DFT results

CuGa2Te4 (I-42m) was studied in r2SCAN+rVV10, where its shear modulus μ equals 17.1 GPa, its Young's modulus E equals 44.7 GPa, its Poisson ratio (ν) equals 0.31, its ρ<sub>calc</sub> equals 5.89 g/cm³, its B equals 38.9 GPa and its universal anisotropy index A^U equals 0.67.
RhIrZnAl (F-43m) was studied in r2SCAN, where its shear modulus μ equals 115 GPa, its Young's modulus E equals 295 GPa, its Poisson ratio (ν) equals 0.28, its ρ<sub>calc</sub> equals 12.1 g/cm³, its B equals 226 GPa and its universal anisotropy index A^U equals 0.09.
AgRu(PO<sub>4</sub>)<sub>2</sub> (C2/m, #12) was studied in r2SCAN, where its shear modulus μ equals 32.3 GPa, its Young's modulus E equals 80.3 GPa, its Poisson ratio (ν) equals 0.24, its ρ<sub>calc</sub> equals 4.40 g/cm³, its B equals 34.3 GPa and its universal anisotropy index A^U equals 5.9.
Y<sub>3</sub>Mg<sub>2</sub>Ag (P4/mmm, #123) was studied in r2SCAN, where its shear modulus μ equals 26.0 GPa, its Young's modulus E equals 66.5 GPa, its Poisson ratio (ν) equals 0.28, its ρ<sub>calc</sub> equals 4.45 g/cm³, its B equals 50.2 GPa and its universal anisotropy index A^U equals 1.2.
Sc<sub>5</sub>Te<sub>6</sub> (C2/m, #12) was studied in r2SCAN+rVV10, where its shear modulus μ equals 36.8 GPa, its Young's modulus E equals 90.7 GPa, its Poisson ratio (ν) equals 0.23, its ρ<sub>calc</sub> equals 5.57 g/cm³, its B equals 56.3 GPa and its universal anisotropy index A^U equals 0.84.
ZnCoF<sub>4</sub> (C2/c, #15) was studied in r2SCAN+U, where its shear modulus μ equals 28.7 GPa, its Young's modulus E equals 73.5 GPa, its Poisson ratio (ν) equals 0.28, its ρ<sub>calc</sub> equals 5.08 g/cm³, its B equals 50.7 GPa and its universal anisotropy index A^U equals 5.3.
Cs<sub>2</sub>Mo<sub>7</sub>O<sub>22</sub> (C2/c, #15) was studied in r2SCAN, where its shear modulus μ equals 16.1 GPa, its Young's modulus E equals 39.2 GPa, its Poisson ratio (ν) equals 0.22, its ρ<sub>calc</sub> equals 4.37 g/cm³, its B equals 17.9 GPa and its universal anisotropy index A^U equals 3.3.
Within r2SCAN, ReCoB (Pnma, #62) is found to have a shear modulus μ of 148 GPa, a Young's modulus E of 393 GPa, a Poisson ratio (ν) of 0.32, a ρ<sub>calc</sub> of 14.5 g/cm³, a B of 374 GPa and a universal anisotropy index A^U of 2.1.
MgZr2Ir2 (Immm) was studied in r2SCAN, where its shear modulus μ equals 43.1 GPa, its Young's modulus E equals 119 GPa, its Poisson ratio (ν) equals 0.37, its ρ<sub>calc</sub> equals 10.6 g/cm³, its B equals 157 GPa and its universal anisotropy index A^U equals 1.7.
NaErCl<sub>4</sub> (P2/c, #13) was studied in r2SCAN+rVV10, where its shear modulus μ equals 10.9 GPa, its Young's modulus E equals 28.5 GPa, its Poisson ratio (ν) equals 0.31, its ρ<sub>calc</sub> equals 3.51 g/cm³, its B equals 24.2 GPa and its universal anisotropy index A^U equals 0.83.
Within r2SCAN+U, Zn<sub>2</sub>NiSbO<sub>6</sub> (P2<sub>1</sub>/m, #11) is found to have a shear modulus μ of 78.5 GPa, a Young's modulus E of 205 GPa, a Poisson ratio (ν) of 0.31, a ρ<sub>calc</sub> of 6.66 g/cm³, a B of 176 GPa and a universal anisotropy index A^U of 0.19.
Within r2SCAN+rVV10, BaZnMnSe<sub>3</sub> (Cmcm, #63) is found to have a shear modulus μ of 24.0 GPa, a Young's modulus E of 61.6 GPa, a Poisson ratio (ν) of 0.28, a ρ<sub>calc</sub> of 5.57 g/cm³, a B of 46.8 GPa and a universal anisotropy index A^U of 0.67.
Within r2SCAN, Ba2SrGe6 (Immm) is found to have a shear modulus μ of 17.8 GPa, a Young's modulus E of 45.8 GPa, a Poisson ratio (ν) of 0.29, a ρ<sub>calc</sub> of 4.81 g/cm³, a B of 34.0 GPa and a universal anisotropy index A^U of 1.3.
Sr<sub>2</sub>YScSe<sub>4</sub> (P2/m, #10) was studied in r2SCAN+rVV10, where its shear modulus μ equals 41.2 GPa, its Young's modulus E equals 102 GPa, its Poisson ratio (ν) equals 0.24, its ρ<sub>calc</sub> equals 5.09 g/cm³, its B equals 65.1 GPa and its universal anisotropy index A^U equals 1.2.
SrCo3O(PO4)3 (P21/m) was studied in r2SCAN+U, where its shear modulus μ equals 41.8 GPa, its Young's modulus E equals 109 GPa, its Poisson ratio (ν) equals 0.31, its ρ<sub>calc</sub> equals 3.96 g/cm³, its B equals 88.0 GPa and its universal anisotropy index A^U equals 0.69.
Mg<sub>4</sub>PtCu (I422, #97) was studied in r2SCAN, where its shear modulus μ equals 30.9 GPa, its Young's modulus E equals 81.2 GPa, its Poisson ratio (ν) equals 0.31, its ρ<sub>calc</sub> equals 5.42 g/cm³, its B equals 73.0 GPa and its universal anisotropy index A^U equals 1.2.
Measurements on Li2PtF6 (Na2SnF6 type, P21/c) find a density of 5.33 g/cm³ (direct density measurement). Within r2SCAN, lithium hexafluoroplatinate(IV) (P4<sub>2</sub>/mnm, #136) is found to have a shear modulus μ of 27.1 GPa, a Young's modulus E of 70.2 GPa, a Poisson ratio (ν) of 0.29, a ρ<sub>calc</sub> of 5.50 g/cm³, a B of 56.8 GPa and a universal anisotropy index A^U of 1.8.
BiCu3Se4 (Pmn21) was studied in r2SCAN, where its shear modulus μ equals 14.5 GPa, its Young's modulus E equals 40.4 GPa, its Poisson ratio (ν) equals 0.39, its ρ<sub>calc</sub> equals 6.37 g/cm³, its B equals 63.1 GPa and its universal anisotropy index A^U equals 0.35.
Experimentally, CaCrO4 (I41/amd) has a density of 3.142 g/cm³ (chromatite, X-ray density from cell) and a bulk modulus of 103.7 GPa. calcium chromate (I4<sub>1</sub>/amd, #141) was studied in r2SCAN, where its shear modulus μ equals 31.2 GPa, its Young's modulus E equals 82.8 GPa, its Poisson ratio (ν) equals 0.33, its ρ<sub>calc</sub> equals 3.17 g/cm³, its B equals 78.2 GPa and its universal anisotropy index A^U equals 4.2.
Within r2SCAN+rVV10, SrY6Te8 (Fm-3m) is found to have a shear modulus μ of 33.4 GPa, a Young's modulus E of 83.9 GPa, a Poisson ratio (ν) of 0.25, a ρ<sub>calc</sub> of 5.86 g/cm³, a B of 57.1 GPa and a universal anisotropy index A^U of 1.6.
BaPd2F11 (I4/mcm) was studied in r2SCAN, where its shear modulus μ equals 14.4 GPa, its Young's modulus E equals 38.5 GPa, its Poisson ratio (ν) equals 0.34, its ρ<sub>calc</sub> equals 4.00 g/cm³, its B equals 38.9 GPa and its universal anisotropy index A^U equals 0.46.
NbRuRhPd (Pmmm, #47) was studied in r2SCAN, where its shear modulus μ equals 140 GPa, its Young's modulus E equals 357 GPa, its Poisson ratio (ν) equals 0.27, its ρ<sub>calc</sub> equals 11.4 g/cm³, its B equals 261 GPa and its universal anisotropy index A^U equals 0.50.
Sc<sub>3</sub>FeAg (P2<sub>1</sub>/m, #11) was studied in r2SCAN, where its shear modulus μ equals 27.9 GPa, its Young's modulus E equals 74.2 GPa, its Poisson ratio (ν) equals 0.33, its ρ<sub>calc</sub> equals 4.86 g/cm³, its B equals 71.6 GPa and its universal anisotropy index A^U equals 0.45.
Nd(HF)(BF4)2F (P21/m) was studied in r2SCAN, where its shear modulus μ equals 21.1 GPa, its Young's modulus E equals 54.6 GPa, its Poisson ratio (ν) equals 0.30, its ρ<sub>calc</sub> equals 3.52 g/cm³, its B equals 43.7 GPa and its universal anisotropy index A^U equals 1.3.
Within r2SCAN, Ni<sub>13</sub>Al<sub>2</sub> (P-1, #2) is found to have a shear modulus μ of 96.4 GPa, a Young's modulus E of 250 GPa, a Poisson ratio (ν) of 0.30, a ρ<sub>calc</sub> of 8.39 g/cm³, a B of 203 GPa and a universal anisotropy index A^U of 1.1.
Ba<sub>2</sub>YCrO<sub>6</sub> (Fm-3m, #225) was studied in r2SCAN+U, where its shear modulus μ equals 42.9 GPa, its Young's modulus E equals 117 GPa, its Poisson ratio (ν) equals 0.37, its ρ<sub>calc</sub> equals 6.11 g/cm³, its B equals 150 GPa and its universal anisotropy index A^U equals 2.6.
In the lab, TeO2 (amorphous) shows a Young's modulus of 50.7 GPa (298 K, ultrasonic). In the lab, TeO2 (paratellurite, P41212) shows a bulk modulus of 45 GPa (298 K, adiabatic). In the lab, TeO2 (tetragonal 422, P41212) shows a density of 5990 kg/m³. In the lab, TeO2 (tetragonal, P41212) shows a shear modulus of 20.15 GPa (298 K, Hill average from single-crystal constants, ultrasonic pulse) and a Poisson's ratio of 0.31 (298 K, Hill average from single-crystal constants, ultrasonic pulse). Within r2SCAN, tellurium dioxide (C2, #5) is found to have a shear modulus μ of 15.2 GPa, a Young's modulus E of 38.8 GPa, a Poisson ratio (ν) of 0.28, a ρ<sub>calc</sub> of 5.55 g/cm³, a B of 25.2 GPa and a universal anisotropy index A^U of 5.2.
SrMn<sub>6</sub>O<sub>11</sub> (Cmc2<sub>1</sub>, #36) was studied in r2SCAN+U, where its shear modulus μ equals 69.3 GPa, its Young's modulus E equals 183 GPa, its Poisson ratio (ν) equals 0.32, its ρ<sub>calc</sub> equals 5.16 g/cm³, its B equals 169 GPa and its universal anisotropy index A^U equals 0.28.
Na4CrO4 (P-1) was studied in r2SCAN+U, where its shear modulus μ equals 29.1 GPa, its Young's modulus E equals 75.0 GPa, its Poisson ratio (ν) equals 0.29, its ρ<sub>calc</sub> equals 2.85 g/cm³, its B equals 58.9 GPa and its universal anisotropy index A^U equals 0.39.
Within r2SCAN, ZrTa3C4 (I4/mmm) is found to have a shear modulus μ of 220 GPa, a Young's modulus E of 535 GPa, a Poisson ratio (ν) of 0.21, a ρ<sub>calc</sub> of 12.3 g/cm³, a B of 312 GPa and a universal anisotropy index A^U of 0.18.
MgAg4Au (C2/m) was studied in r2SCAN, where its shear modulus μ equals 31.0 GPa, its Young's modulus E equals 84.2 GPa, its Poisson ratio (ν) equals 0.36, its ρ<sub>calc</sub> equals 10.4 g/cm³, its B equals 101 GPa and its universal anisotropy index A^U equals 1.4.
La<sub>3</sub>Ru<sub>2</sub>Au (P4/mmm, #123) was studied in r2SCAN, where its shear modulus μ equals 17.8 GPa, its Young's modulus E equals 49.8 GPa, its Poisson ratio (ν) equals 0.40, its ρ<sub>calc</sub> equals 9.48 g/cm³, its B equals 83.5 GPa and its universal anisotropy index A^U equals 3.1.